Task: estimate the RPBE ΔSCF on r2SCAN+rVV10 geometries result for a Si atom (in a molecule with no bond to the surface; bonded to N and 3 C) of intact adsorbed SiMe3(NMe2) on Ru(0001) fully covered with fcc-site H (coverage 0.99 per nm²) (remark: its lab check passed, but had no case like this; the hole is probably overscreened in this small cell).
Answer: Si 2p3/2 core-level binding energy (CLBE, Fermi-level reference, aligned to one measured peak) 100.22 eV